Calculated properties

Task: estimate the PBE+D3(BJ) result for trigonal Se (space group P3221) (ε_biax = -3.6% in the (0001) plane, all other strains zero).
Answer: frequency of the lowest Γ-point optical mode (negative values denote imaginary frequencies) 139.5 cm^-1

Q: What does PBE give for a nanosheet of In2TeSe (strained -1% along both in-plane axes) (remark: doubtful)?
A: The E_vac − E_CBM is 4.22 eV.

Task: estimate the PET-OMAD-S (machine-learned potential) result for InGaAsP (space group Pmm2).
Answer: B_0 64 GPa

Q: What does r2SCAN+SOC give for TiTaAl2 (space group C2/m) (remark: doubtful: it includes the strain energy of another functional's geometry)?
A: The ΔH_f is -0.38 eV/atom.

Task: estimate the PBE result for tetragonal K2HgSnCl6 (potassium mercury tin chloride) (space group P4/mmm).
Answer: ΔH_f -1.29 eV/atom

Q: What does MACE-MPA-0 (machine-learned potential) give for Cr3FeSi4 (space group R3)?
A: The atomic volume is 12.2 Å³/atom.

Q: What does SevenNet-l3i5 (machine-learned potential) give for triclinic TaSbO5 (space group P1) (P1-type order, 67% pairs of dissimilar atoms)?
A: The B_0 is 175 GPa.

Task: estimate the HSEsol result for trigonal In2GaAlN4 (indium gallium aluminum nitride) (space group P3m1).
Answer: calculated band gap 1.54 eV

Q: What does HSE06@PBE give for orthorhombic PbHfS3 (lead hafnium sulfide) (space group Pnma) (uniaxial [010] strain of -0.5%)?
A: The calculated minimum direct band gap is 2.401 eV.

Q: What does PET-OMAD-S (machine-learned potential) give for monoclinic TaNb4C5 (tantalum niobium carbide) (space group C2/m) (uniaxial [010] strain of +1.5%)?
A: The atomic volume is 11.1 Å³/atom.

Q: What does r²SCAN give for V2AlC MAX phase (space group P63/mmc) (uniaxial [11-20] strain of +2.4%)?
A: The calculated band gap is 0.00 eV.
Experiment gives unstrained V2AlC (MAX phase, P63/mmc) a band gap of 0 eV (a metal, no gap).

Q: What does PBEsol give for Tl2N2O3S3 (space group Pm)?
A: The first-shell ⟨d⟩ at the Tl site is 3.360 Å.

Q: What does CHGNet 0.3.0+D3(BJ) (machine-learned potential) give for In3AlN4 (space group R3m) (+0.8% biaxial strain in the (0001) plane)?
A: The atomic volume is 14.4 Å³/atom.

Q: What does HSE06 give for rhombohedral BaTiO3 (uniaxial [1-100] strain of -3.6%)?
A: The calculated minimum direct band gap is 4.462 eV.
Experiment gives unstrained BaTiO3 (tetragonal, P4mm) a smallest direct gap of 3.13 eV (single crystal, 298 K, from k^2 extrapolation, optical absorption edge).

Q: What does r2SCANh give for orthorhombic Ga4PAs2Sb (space group Amm2) (at the lattice parameters of In4PAs2Sb) (remark: doubtful: the step to a band edge, which was taken from another method's bands, may not hold here)?
A: The calculated minimum direct band gap is 0.360 eV.

Q: What does Stillinger-Weber (force field) give for hexagonal HgZnS2 (mercury zinc sulfide) (space group P63mc) (uniaxial [1-100] strain of +1.5%)?
A: The strain-induced change in total energy is 1.356 meV/atom and the σ_uniaxial (tensile > 0) is 1.276 GPa.

Q: What does PBE give for rhombohedral HfZr3S8 (hafnium zirconium sulfide) (space group R-3m)?
A: The D_calc is 4.816 g/cc, the average distance from each atom to its closest neighbor is 2.699 Å, the cell length a is 4.422 Å, the cell parameter along the c axis is 43.28 Å and the average nearest-neighbor distance at the 4-coordinate S site is 2.707 Å.

Q: What does PBEsol give for a nanosheet of NdLaBr4 (neodymium lanthanum bromide) (strained +1.5% along both in-plane axes)?
A: The work function φ is 3.85 eV.

Task: estimate the PBEsol result for zincblende CdSe.
Answer: Hill shear modulus 15.31 GPa, aggregate Young's modulus Y (VRH) 41.86 GPa, c11 63.94 GPa, c12 46.70 GPa and c44 22.49 GPa
In the lab, CdSe (F-43m) shows a Young's modulus of 53 GPa (film, on GaSb (211)B substrate, nanoindentation). In the lab, CdSe (P63mc) shows a shear modulus of 15.3 GPa.

Q: What does PBE give for orthorhombic RuV2WO10 (ruthenium vanadium tungsten oxide) (space group Pmn21) (ε_biax = +1% in the (001) plane)?
A: The atomic volume is 16.0 Å³/atom.

Q: What does AM05 give for tetragonal WO2 (tungsten oxide) (space group P42/mnm) (at the lattice parameters of HfO2)?
A: The mean density of states in a window of roughly ±0.2 eV centred on E_F is 0.849 states/eV per atom.

Task: estimate the r²SCAN result for trigonal In6N5P (space group P3m1) (ε_biax = -1.6% in the (0001) plane).
Answer: calculated band gap 0.00 eV

Task: estimate the PBE result for tetragonal intermetallic MnFeCo3Ni3 (space group P-4m2) (ε_biax = +2% in the (001) plane).
Answer: mean density of states in a window of roughly ±0.2 eV centred on E_F 1.077 states/eV per atom, spin polarisation in the vicinity of the Fermi level -25.36 %, largest on-site spin moment 2.976 μ_B, strain-induced change in total energy 4.726 meV/atom and average in-plane stress (σ_xx + σ_yy)/2 (tensile > 0) 3.156 GPa

Q: What does r²SCAN give for cubic CsSrWNbO6 (space group F-43m)?
A: The ΔH_f is -2.60 eV/atom.

Task: estimate the PBEsol result for wurtzite GaN (space group P63mc) (uniaxial [1-100] strain of +1%).
Answer: calculated minimum direct band gap 1.845 eV
As measured, unstrained GaN (P63mc) has a band gap of 3.4 eV (bulk).

Q: What does HSE06 give for a nanosheet of GeBiSbTe4 (remark: doubtful)?
A: The E_vac − E_CBM is 4.92 eV.

Q: What does PBEsol give for tetragonal CsLa2CAs (space group P4mm)?
A: The mean density of states in a window of roughly ±0.2 eV centred on E_F is 0.573 states/eV per atom.

Task: estimate the PBE result for TiPdAlAs (space group Pmn21) (+1.6% uniaxial strain along [010]).
Answer: first-shell As bond distance (max.) 2.859 Å and strain averaged over the two transverse directions -0.502 %

Task: estimate the GW (G0W0@PBE) result for Na3OI (space group Pm-3m) (+2.4% biaxial strain in the (001) plane, other dimensions held).
Answer: calculated band gap 2.97 eV

Q: What does rSCAN give for trigonal Ga2CS (space group P3m1) (at the lattice parameters of Al2CS)?
A: The calculated minimum direct band gap is 1.847 eV.

Task: estimate the MACE-MPA-0 (machine-learned potential) result for tetragonal Sr2NbZrO6 (strontium niobium zirconium oxide) (space group P4/mmm) (remark: without LO-TO splitting).
Answer: highest Γ-point phonon frequency 667 cm^-1

Task: estimate the r²SCAN result for monoclinic Bi4AsO4Br (space group C2/m).
Answer: calculated minimum direct band gap 0.574 eV